Calculated properties

1. EuSi2 on Si(001), with segregated Bi: DFT-r2SCAN interfacial energy per unit area (γ_int) 1.21 J m⁻²
2. Al0.8125Ga0.1875N/Al0.5625Ga0.4375N interface (substrate: AlN(0001)): HSE06 + spin-orbit coupling (remark: this method failed a lab check: barrier for holes) ΔE_v (first layer relative to the second layer) -0.271 eV